Formula & Symmetry & Case & Method & DOS near E$_{F}$ (about ±0.2 eV) [states/eV per atom] \\
\hline
tetragonal N$_{4}$TaTi$_{4}$(100) & I4/m, tetragonal & 10.0-Å-thick slab & r2SCAN+D3(BJ)-ATM+SOC & 0.491 \\
orthorhombic FeNb$_{8}$(010) & Fmmm, orthorhombic & 14.5-Å-thick slab & HISS & 0.730 \\